LaNbO3 (Pm-3m): theory against experiment

### Lattice constant a
| source | value | notes |
|---|---|---|
| r2SCAN | 4.05 Å | calculated |
| expt. | 4.02 Å | cubic, powder, slight oxygen excess, Debye-Scherrer X-ray diffraction |